wet-etch reaction in which aqueous F⁻ breaks the Si-Si bond of silicon modeled as a SiH2(SiH3)-SiH3 cluster, 1 further explicit water, etchant at 1 mol/L, associative path by B3LYP-D4/C-PCM (remark: this method missed its lab check; rough, as its top isn't a saddle; with so few waters the separated reactants lie too high, so the etchant seems too reactive) → free energy rise between the two structures that determine the ωB97M-V barrier (25 °C) 84.6 kJ mol⁻¹
Si–N bond cleavage by aqueous OH⁻ in the silicon nitride cluster model SiF3-NHSiH3, 3 added explicit waters, c(etchant) = 1 mol/L, along the associative path by B3LYP-D4/C-PCM (remark: this method missed its lab check; ωB97M-V's Si-N barriers are far below those from measured etch rates) → free energy rise between the two structures that determine the ωB97M-V barrier (25 °C) 56.9 kJ mol⁻¹
breaking of the germanium–silicon bond of Ge(OSiH3)(SiH3)2-SiH3, a cluster mimicking SiGe covered by its native oxide, by the HF2⁻ ion in water, 3 added explicit waters, c(etchant) = 1 mol/L, along the associative path by B3LYP-D4/C-PCM (remark: this method missed its lab check; ωB97M-V's barriers for Ge and SiGe are far above those from measured etch rates) → free energy rise between the two structures that determine the ωB97M-V barrier (25 °C) 169.9 kJ mol⁻¹
wet-etch step in which aqueous OH⁻ breaks the Sn-O bond of the SnO2 cluster model Sn(OH)3-OSn(OH)3, with 6 extra water molecules treated explicitly, 1 mol L⁻¹ etchant, via hydrolysis by B3LYP-D4/C-PCM (remark: this method missed its lab check; rough, as its top isn't a saddle; the metal has fewer neighbors than in many solids, so may react far more easily than its film; the metal may hold too few waters; ωB97M-V's barriers on metals are below measured ones; forms with a further bridge, which can be much lower, were left out) → free energy rise between the two structures that determine the ωB97M-V barrier (25 °C) 30.9 kJ mol⁻¹
wet-etch step in which aqueous H2PO4⁻ breaks the Ga-O bond of the Ga2O3 cluster model Ga(OH)2(H2O)-OGa(OH)2(H2O), microsolvated by 3 extra waters, 1 mol/L etchant, metal binds the entering ligand first by B3LYP-D4/C-PCM (remark: this method missed its lab check; the metal has fewer neighbors than in many solids, so may react far more easily than its film; the metal may hold too few waters; ωB97M-V's barriers on metals are below measured ones; forms with a further bridge, which can be much lower, were left out) → free energy rise between the two structures that determine the ωB97M-V barrier (25 °C) 26.7 kJ mol⁻¹
the aqueous cleavage of the Si-O bond of Si(OH)3-OGe(OH)3 (a cluster model of SiGe's oxide) by water (helped by H3PO4), 3 further explicit waters, etchant at 1 mol/L, associative path by B3LYP-D4/C-PCM (remark: this method missed its lab check) → free energy rise between the two structures that determine the ωB97M-V barrier (25 °C) 71.3 kJ mol⁻¹
acid-assisted Si–Cl hydrolysis of SiCl(OH)2-Cl in water (acid: H3O⁺), 3 added explicit waters, c(etchant) = 1 mol/L, along the associative path by B3LYP-D4/C-PCM (remark: this method missed its lab check; probably too high, as the hydronium must stay beside the bond) → free energy rise between the two structures that determine the ωB97M-V barrier (25 °C) 73.0 kJ mol⁻¹
aqueous-phase oxidation of GeF3-SiH3 (a cluster representing SiGe) at the Ge-Si bond by the HO2⁻ ion, explicit solvation by 3 extra waters, 1 molar etchant, oxidation in more than one elementary step by B3LYP-D4/C-PCM (remark: this method missed its lab check; ωB97M-V's barriers for Ge and SiGe are far above those from measured etch rates) → free energy rise between the two structures that determine the ωB97M-V barrier (25 °C) 52.6 kJ mol⁻¹
the aqueous oxidation of the Si-Ge bond of SiH(GeH3)2-GeH3 (a cluster model of SiGe) by H2O2, 3 further explicit waters, etchant at 1 mol/L, one-step oxidation by B3LYP-D4/C-PCM (remark: this method missed its lab check; ωB97M-V's barriers for Ge and SiGe are far above those from measured etch rates) → free energy rise between the two structures that determine the ωB97M-V barrier (25 °C) 128.9 kJ mol⁻¹
aqueous cleavage of the Si-N bond of Si(OH)3-NH2 (a cluster model of silicon nitride) by NH2OH (by its O), 3 added explicit waters, c(etchant) = 1 mol/L, along the associative path by B3LYP-D4/C-PCM (remark: this method missed its lab check; ωB97M-V's Si-N barriers are far below those from measured etch rates) → free energy rise between the two structures that determine the ωB97M-V barrier (25 °C) 48.6 kJ mol⁻¹
the aqueous cleavage of the Ge-Si bond of Ge(OSiH3)(SiH3)2-SiH3 (a cluster model of SiGe under its native oxide) by F⁻, 3 further explicit waters, etchant at 1 mol/L, associative path by B3LYP-D4/C-PCM (remark: this method missed its lab check; ωB97M-V's barriers for Ge and SiGe are far above those from measured etch rates) → free energy rise between the two structures that determine the ωB97M-V barrier (25 °C) 158.2 kJ mol⁻¹
NH3 attack on a Si(OH)2F-OSiH3 cluster representing SiO2 with Si–O bond rupture in aqueous medium, 3 added explicit waters, c(etchant) = 1 mol/L, along the associative path by B3LYP-D4/C-PCM (remark: this method missed its lab check) → free energy rise between the two structures that determine the ωB97M-V barrier (25 °C) 101.5 kJ mol⁻¹
oxidation of the Si–H bond in the silicon cluster model Si(SiH3)(OH)2–H by aqueous H2O2, explicit solvation by 3 extra waters, 1 molar etchant, oxidation in more than one elementary step by B3LYP-D4/C-PCM (remark: this method missed its lab check) → free energy rise between the two structures that determine the ωB97M-V barrier (25 °C) 102.5 kJ mol⁻¹
aqueous cleavage of the Si-O bond of Si(CH3)(OH)2-OSiH3 (a cluster model of a low-k organosilicate) by water (helped by F⁻), 3 added explicit waters, c(etchant) = 1 mol/L, along the associative path by B3LYP-D4/C-PCM (remark: this method missed its lab check; a lower path may exist) → free energy rise between the two structures that determine the ωB97M-V barrier (25 °C) 104.4 kJ mol⁻¹
the aqueous cleavage of the Si-O bond of Si(CH3)3-OH (a cluster model of a low-k organosilicate) by HF, 3 further explicit waters, etchant at 1 mol/L, direct path with no adduct by B3LYP-D4/C-PCM (remark: this method missed its lab check) → free energy rise between the two structures that determine the ωB97M-V barrier (25 °C) 95.8 kJ mol⁻¹
HF2⁻-induced Si–O bond scission in Si(OSiH3)(CH3)2–OSiH3 (low-k OSG cluster model) in aqueous solution, 3 added explicit waters, c(etchant) = 1 mol/L, along the associative path by B3LYP-D4/C-PCM (remark: this method missed its lab check) → free energy rise between the two structures that determine the ωB97M-V barrier (25 °C) 89.8 kJ mol⁻¹